{"compound": "OH-terminated SiO2(101) (α-cristobalite, single silanols, 4.9 OH nm⁻²)", "system": "etch step (*O)3HfF + HCl(g) → (*O)2HfClF···*OH (HCl adding across the Hf-O back bond; Hf in place of the reacting Si atom), cell area 1.63 nm²", "method": "r²SCAN+rVV10", "pre-reaction highest occupied energy level of the slab with respect to vacuum [eV]": -8.24, "vacuum-referenced lowest unoccupied eigenvalue of the slab prior to the step [eV]": -1.61, "Δμ_z per cell (TS − initial surface, z pointing out of the surface) [e Å]": -0.05}
{"compound": "Cl-terminated Si(111) (one Cl per surface Si atom)", "system": "etch step (*Si)3SiCl + MeOH(g) → (*Si)3Si(OCH3) + HCl(g) (MeOH replacing Cl), cell area 1.15 nm²", "method": "r²SCAN+rVV10", "remark": "its k-points omit Γ, so the gap may be too wide", "pre-reaction highest occupied energy level of the slab with respect to vacuum [eV]": -6.03, "vacuum-referenced lowest unoccupied eigenvalue of the slab prior to the step [eV]": -4.71, "highest occupied orbital energy ε_HOMO of the slab relative to E_vac (post-step, any volatile product removed) [eV]": -5.75}